compound, symmetry, system, theory, remark, result
PtNiAl2, Pmmm, "(110) surface, 8.5 Å film", r²SCAN, doubtful, electronic density of states near the Fermi level (within about 0.2 eV) 0.476 states/eV per atom
LaNiBN (001), "P4/nmm, no. 129", film thickness 22.4 Å, RPBE, -, electronic density of states near the Fermi level (within about 0.2 eV) 0.523 states/eV per atom
rutile MoO2 (100), "P42/mnm, no. 136", film thickness 4.7 Å, LDA, -, electronic density of states near the Fermi level (within about 0.2 eV) 0.883 states/eV per atom; spin polarization around the Fermi energy -13.18 %; max. atomic spin moment ms 0.612 μB
Re3N, "P-6m2, no. 187", -, rev-vdW-DF2, -, electronic density of states near the Fermi level (within about 0.2 eV) 0.448 states/eV per atom; Fermi velocity averaged over the Fermi surface 5.958 10⁵ m/s
IrPdGe, P4/nmm, "(100) surface, 9.7 Å film", GGA-PBE, -, electronic density of states near the Fermi level (within about 0.2 eV) 0.620 states/eV per atom
AuCuSn2 (010), "Imm2, no. 44", film thickness 15.7 Å, GGA-PBEsol, -, electronic density of states near the Fermi level (within about 0.2 eV) 0.433 states/eV per atom
Ag2Ni3Sn2 (001), "C2/m, no. 12", film thickness 10.2 Å, r²SCAN, -, electronic density of states near the Fermi level (within about 0.2 eV) 0.630 states/eV per atom
Se (110), "Pbam, no. 55", film thickness 18.1 Å, r2SCAN+D4, doubtful, electronic density of states near the Fermi level (within about 0.2 eV) 0.411 states/eV per atom
NbP, P-6m2, -, revPBE, -, electronic density of states near the Fermi level (within about 0.2 eV) 0.252 states/eV per atom; Fermi velocity averaged over the Fermi surface 3.162 10⁵ m/s
Hf2CN (110), "P4/mmm, no. 123", film thickness 4.5 Å, GGA-PBE, -, electronic density of states near the Fermi level (within about 0.2 eV) 0.256 states/eV per atom
NiSi2 (110), "Fm-3m, no. 225", film thickness 7.7 Å, LDA, -, electronic density of states near the Fermi level (within about 0.2 eV) 0.249 states/eV per atom
tetragonal LaC2, I4/mmm, "(001) surface, 13.1 Å film", PBE+D3, -, electronic density of states near the Fermi level (within about 0.2 eV) 0.348 states/eV per atom